BaPtZnIn2 [P4/nmm, #129] by r²SCAN -> real part of the dielectric constant at a wavelength of 633 nm -11, Im(ε) at 633 nm 17
Rb3MoCl6 [P-31c] by r2SCAN+U+rVV10 -> ΔE_hull 25 meV per atom, density 2.67 g/cm3
RhSb2 [P21/c] by HSE06 + spin-orbit coupling -> conduction-band effective mass along the lightest axis 0.21 m0, largest principal electron effective mass 1.1 m0, electron DOS effective mass 0.57 m0, effective density of states in the conduction band at room temperature 1.1e+19 cm⁻³, hole effective mass 0.32 m0, hole effective mass along the lightest direction 0.20 m0
CsCuS4 [P-1, #2] by r2SCAN+rVV10 -> hole effective mass m_h* at 8° from [100] 1.3 m0, hole effective mass at 20° from [011] 3.5 m0, hole effective mass at 8° from [01−1] 7.2 m0
Sc2ZrIr3 [P4/mmm, #123] by r²SCAN -> mean net atomic charge of Sc from Bader analysis 1.63 e, mean net atomic charge of Zr from Bader analysis 1.74 e, mean net atomic charge of Ir from Bader analysis -1.67 e
C12H12F12 [P-1, #2] by r2SCAN+rVV10 -> average electron effective mass 2.30 m0
MgMo6Te6 [C2/m] by r2SCAN+rVV10 -> average Bader volume per Mg atom 6.8 Å3, average Bader volume per Mo atom 15.3 Å3, average Bader volume per Te atom 38.3 Å3
C22H34Co2N2O20 [P-1] by r2SCAN+rVV10 -> elastic constant C11 25.6 GPa, elastic constant C12 19.6 GPa, elastic constant C13 23.1 GPa, elastic constant C22 82.7 GPa, elastic constant C23 27.0 GPa, elastic constant C33 96.1 GPa
NbPt9Sn2 [P4/mmm, #123] by r²SCAN -> V/N 16.1 Å³/atom
Ni2FeSbO6 [R3, #146] by r2SCAN+U -> calculated energy gap 2.38 eV
Rb2UPuO6 [Fm-3m, #225] by r2SCAN+U -> mean net atomic charge of Rb from Bader analysis 0.84 e, mean net atomic charge of U from Bader analysis 3.00 e, mean net atomic charge of Pu from Bader analysis 2.49 e, mean net atomic charge of O from Bader analysis -1.20 e
Li4Mn3Cr(PO4)4 [Pm, #6] by HSE -> maximum absolute local magnetic moment on Mn (atomic-sphere integration) 4.25 μB, maximum absolute local magnetic moment on Cr (atomic-sphere integration) 3.17 μB